Calculated properties

In3GaSe3S [Pm], sheet, 3 layers by PBE+D3(BJ) (remark: doubtful) -> CBM depth below vacuum 4.4 eV
Ti3PbBa2O9 [P3m1, No. 156] by PBEsol+U (remark: doubtful: it includes the strain energy of another functional's geometry) -> formation energy referenced to the R3m phases of BaTiO3 and PbTiO3 -0.634 meV/atom
InI, (010) slab, about 12 Å thick by r2SCAN -> CBM depth below vacuum 3.1 eV
HgCdSe2 [P3m1, No. 156], V_Se^× center (next to 1 Cd and 3 Hg), 36-atom cell by HSE06 -> calculated largest gap near E_F 1.320 eV, calculated occupied-unoccupied gap 1.320 eV
Ti4Ru2C3N3 [Pm] by PBEsol -> V/N 10 Å^3/atom
Li2RhGa [I-4m2], neutral Rh-on-Ga antisite, under -3% of biaxial strain in the (001) plane, 32-atom cell, from the pure elements by SevenNet-0 (machine-learned potential) -> ΔE_f 1.8 eV
(110)-oriented IrO2 surface [P4_2/mnm, No. 136], 9.5 Å film by PBEsol -> work function Φ 6.0 eV
TiSiC2 [R3m], Hf substituting for Ti, under -1% of biaxial strain in the (0001) plane (on the ordered crystal's own axes), 1 in 16 by PBEsol -> calculated largest gap near E_F 1.158 eV, calculated occupied-unoccupied gap 1.158 eV
(001)-oriented ZrHfO4 surface [P2_1, No. 4], 15.9 Å film by PBEsol -> CBM depth below vacuum 1.0 eV
AgB [P6_3/mmc, No. 194] by r2SCAN -> lattice parameter a 4.340 Å, lattice parameter c 3.163 Å, density 7.638 g cm⁻³, average nearest-neighbour interatomic distance 2.044 Å, average bond length from B to its 2 closest atoms 1.582 Å
Ba3N [P-31m], neutral N vacancy, 24-atom cell, Ba-rich by LDA -> ΔE_f 0.8 eV
(010)-oriented Pt3Sc2Si2 surface [Pbam, No. 55], 13.1 Å film by PBE -> work function Φ 3.6 eV
Cu3Pt [Pm-3m] by PBEsol -> bulk modulus B_0 197 GPa
pentlandite Co9S8, Ga_Co center (6-fold site), 1 in 18 by r2SCAN -> energy of substitution 1.6 eV
Si [I41/amd], neutral Cu interstitial, under -0.8% of biaxial strain in the (001) plane, 32-atom cell by PBEsol -> greatest distance moved by any host atom 0.073 Å
Co2IrTa [P4/mmm, No. 123], Ti_Ta center, 12.5% Ti by PBE -> density of states within about 0.4 eV of the Fermi energy 0.849 states/eV per atom
CrTi3N4 [P4/mmm, No. 123], S_N center (next to 1 Cr and 5 Ti), 1 in 16 by PBEsol -> density of states within about 0.4 eV of the Fermi energy 0.446 states/eV per atom, spin polarization near the Fermi level -0.44 %, net spin magnetization integrated over the cell 0.421 μ_B, largest single-site spin moment (m_max) 2.233 μ_B
beta-MgCl2 [P-3m1, No. 164], V_Mg^× center, under +1% of biaxial strain in the (0001) plane, 27-atom cell by PBEsol -> net spin magnetization integrated over the cell 1.999 μ_B, largest single-site spin moment (m_max) 0.293 μ_B
(110)-oriented chalcopyrite GaAgS2 surface, 8.2 Å film by SCAN (remark: doubtful: it includes the strain energy of another functional's geometry) -> surface energy 0.5 J/m²
theta-Al2O3 by PBE -> enthalpy of formation -3.0 eV per atom; vs measured: Al2O3 (corundum, R-3c): formation enthalpy -1670 kJ/mol (293 K)
(001)-oriented Si2C surface [Fd-3m, No. 227], 4.0 Å film by PET-OMAD-S (machine-learned potential) -> surface energy 0.9 J/m²
SnZnCdGeO6 [R3, No. 146], V_Ge^× center, 40-atom cell by PBE -> average displacement of first-nearest-neighbor atoms away from the defect site 0.544 Å, greatest distance moved by any host atom 0.936 Å
(110)-oriented NiFe2NO surface [I4mm, No. 107], 4.0 Å film by LDA (remark: doubtful: it includes the strain energy of another functional's geometry) -> surface energy 1.4 J/m²
rutile GeO2 [P42/mnm], (101) surface, 4.8 Å film by MACE-MPA-0+D3(BJ) (machine-learned potential) -> surface energy 1.3 J/m²